With HSE06 hybrid DFT, we obtain for N replacing O near the interface of an amorphous Al2O3 layer on amorphous InGaZnO4 (mixed Ga/In/Zn coordination (1/2/1), 2.7 Å inside a-InGaZnO4 from interface 2) (remark: one site in one model; a metastable level; a nearby site is lower; a lower state of another sort isn't counted; includes a wider rearrangement of the stack; an unsure charge correction; this method missed its lab check; includes rebonding) an unrelaxed trap level (+3 → +2, initial-state geometry) above the valence band top of amorphous InGaZnO4 of 2.88 eV, a reorganisation energy released in charge state +2 after vertical charge transition from +3 of 1.38 eV and a configuration-coordinate difference ΔQ between the +3 and +2 charge states of 16.3 amu^½ Å.

Calculations on Re_Mg in Mg1 Se2 Zn1 in P-4m2 (alloy with ordered site occupancies) with r2SCAN+rVV10 yield a net atomic charge of Re from Bader analysis, defect charge state +3 of 1.06 e, a net atomic charge of Re from Bader analysis, defect charge state +2 of 0.96 e and a net atomic charge of Re from Bader analysis, defect charge state +1 of 0.82 e.

With DFT-LDA, we obtain for tetragonal ZrO2:Ca,W (P42/nmc, 6.25% Ca and 6.25% W relative to all cations) (unstressed, disorder represented by a single Zr28Ca2W2O64 quasirandom cell) (remark: not checked against measurements) a theoretical band-gap energy (counting any defect levels) of 2.6 eV.

Calculations on a surface Ti atom (bonded to 5 N, and to Cl of the adsorbate; 0.1 Å below the adsorbate-free surface's top heavy atom; one of 2 alike) beside intact adsorbed SiCl2 on bare TiN(100) (coverage 0.86 per nm²) with r2SCAN on r2SCAN+rVV10 geometries yield a Q_Bader of Ti (ground state) of 1.81 e and a final-state Bader charge of Ti, including the core-hole charge of 1.44 e.

With HSE06 hybrid DFT, we obtain for the Fe_Ga-Be_Ga associate in alpha-gallium nitride (charge -1, spin 5/2, about C1 symmetry, nucleus: Ga with 4 N at 1.93 to 1.97 Å, 3.12 Å from the atom with the most spin, mean of 2 alike) a nuclear quadrupole coupling constant (NQCC) of gallium-69 of -8.59 MHz, a η of 0.82, a net spin within the atom's Voronoi cell of 0.011 electrons, a net s-electron spin within the atom's projector augmented-wave sphere of 0.003 electrons, a net p-electron spin within the atom's projector augmented-wave sphere of 0.005 electrons and an atomic d spin population ρd (PAW sphere) of 0.004 electrons.

With LDA on r2SCAN+rVV10 geometries, we obtain for a short-circuited RuO2(100)/Hf0.5Zr0.5O2(001)/RuO2(100) capacitor with a polar Pca2_1 film and O-terminated electrodes (8 cation planes thick, ordered alloy, rutile RuO2 strained to fit the film, abrupt single-domain model, polarization counted from cubic fluorite, with 1/2 O removed and 1/2 F added for each outermost cation at its top interface, polarized toward the top interface) (remark: not checked against measurements; an electrode reconstructed) an electric field across the film thickness (negative when opposing the polarisation) of -7.0 MV/cm.

With r2SCAN meta-GGA, we obtain for an O atom (bonded to 1 In and 2 Ga; 3.44 Å from the defect) at interstitial H (charge +1; as a hydroxyl; nearest metals Ga at 2.3 Å, In at 2.8 Å, Ga at 3.0 Å, Zn at 3.1 Å and Ga at 3.2 Å) in amorphous In-Ga-Zn oxide (In:Ga:Zn = 1:4:1) (remark: not checked against measurements; a learned potential made the glass; includes a lasting rearrangement of the glass; without the cell's charged background, about 0.2 eV higher per unit of positive charge; with the core hole its sign may differ) an initial-state chemical shift of the O 1s binding energy from its mean in the defect-free film of 0.13 eV and an O 1s binding energy shift without final-state effects, relative to the same atom in the absence of the defect of 0.03 eV.

With HSE06 ΔSCF, we obtain for a C atom (bonded to 1 H at 1.09 Å and 3 Si at 1.79 to 1.84 Å; bonded to the added H; 1.0 Å into the 4H-SiC from the interface) at N on C's site with added H (charge 0; 2.1 Å into the 4H-SiC from the interface) in a stack of SiO2/4H-SiC(11-20) interface (remark: atoms' shifts narrowly missed their lab check; one small model of the interface) a C 1s XPS chemical shift from the mean binding energy in the defect-free 4H-SiC interior of -0.31 eV.

With detailed balance with unit sticking on r2SCAN+rVV10//rev-vdW-DF2, we obtain for BH2N(C(CH3)(NCH3))(CH3) on Cu(111) (remark: the same calculation in rev-vdW-DF2 missed its lab check on binding energies; a lower, chelated state may have been missed) a log10 of the desorption rate constant in s⁻¹ at 200 °C of 0.8.

Calculations on CoCp(CO)2 adsorbed on bare wurtzite ZnO(10-10) (intact molecule, surface coverage 0.75 nm^-2) with r2SCAN+rVV10 yield a surface distortion energy of 1.67 eV, an adsorbate deformation energy of 1.49 eV, an interaction energy of the strained adsorbate and surface in the distortion/interaction analysis of -5.20 eV and a ΔEc,nl on adsorption (nonlocal dispersion term) of -0.55 eV.

Calculations on the first transition state in the aqueous cleavage of the Nb-N bond of NbO(OH)2-NHNbO(OH)2 (a cluster model of the oxidised surface of a nitride of Nb) by HF2⁻ (3 further explicit waters, etchant at 1 mol/L, a path on which the metal first binds the new group; at this point: Nb-F forms) with B3LYP-D4/C-PCM yield a modulus of the imaginary frequency ωi of 122 cm⁻¹ and an angle between the incoming and leaving groups at the reaction center of 85 °.

Calculations on the elementary step CH3CCHCCH2* → CH2CCHC* + CH3* on CoSi2(110) with mixed Co/Si termination with optB88-vdW//rev-vdW-DF2 (remark: not checked against measurements) yield a reaction energy relative to isolated adsorbed species, without coadsorbate interactions of 0.84 eV.

Calculations on an O atom (bonded to 1 In and 2 Ga; 2.08 Å from the defect) at an O vacancy (charge +2; the missing O was bonded to 3 Ga; nearest metals Ga at 1.9 Å, Ga at 1.9 Å, Ga at 2.0 Å, Ga at 3.5 Å and Ga at 3.6 Å) in amorphous In-Ga oxide (In:Ga = 1:5) with r2SCAN meta-GGA (remark: such values missed their lab check; a learned potential made the glass) yield a ¹⁷O QCC (C_Q) of 6.05 MHz and a quadrupole asymmetry parameter η of 0.58.

With DD-r2SCAN + one-dimensional multiphonon theory with HSE06 coupling, we obtain for the Hf_Si-C_Si associate in beta-silicon nitride (μ_tot(q = -2) = 0 μB, μ_tot(q = -3) = 1 μB) (remark: it has rearranged away from the named sites; from an extrapolated curve; the repulsion is overstated; such values missed their lab check badly, and real capture can be far faster) a σn (direct multiphonon, 300 K, q = -2) of 1.4e-21 cm².

Calculations on randomly placed Ga atoms on Al sites in Al in Fm-3m (5.8 per 100 lattice sites) with r2SCAN on PBEsol geometries yield an approx. Al share of PDOS(EF) of 85 % and an approx. Ga share of PDOS(EF) of 15 %.

Calculations on Mo_Al in w-aluminum nitride (charge +1, spin 1, about C3v symmetry, nucleus: N with 3 Al at 1.90 to 1.92 Å and 1 Mo at 1.96 Å, 1.96 Å from the atom with the most spin, mean of 3 alike) with r2SCAN on HSE06 geometries (remark: in a test radical the isotropic part was over 25% off the all-electron value) yield a ¹⁴N Fermi contact hyperfine constant of 0.17 MHz and an axial part b of the ¹⁴N hyperfine interaction (A∥ = a_iso + 2b) of 1.29 MHz.